r2SCAN+rVV10 run on tetragonal RuAl2 [I4/mmm, No. 139], Ni incorporated on the Al sublattice, 1 of 18 replaced (remark: doubtful: it includes the strain energy of another functional's geometry) finished: substitution energy E_sub = 1.34 eV
MACE-MPA-0 (machine-learned potential) run on (100) tetragonal YMn2GeSi surface [I4mm, No. 107], 3.9 Å thick film finished: γ_surf = 1.69 J/m2
DFT-PBEsol run on rhombohedral Au2Cu3 [R-3m, No. 166] finished: density of electronic states g(E) within roughly 0.2 eV on either side of the Fermi level = 0.303 states/eV per atom, G_VRH = 46.33 GPa, isotropic Young's modulus in the Voigt–Reuss–Hill (VRH) scheme = 126.2 GPa, elastic modulus C11 = 216.3 GPa, elastic modulus C12 = 117.4 GPa, elastic modulus C13 = 110.0 GPa
PET-OMat-S (machine-learned potential) run on cubic Cr [Pm-3n, No. 223], substitutional Sb impurity (14-fold site), 1 of 32 replaced finished: substitution energy E_sub = 1.63 eV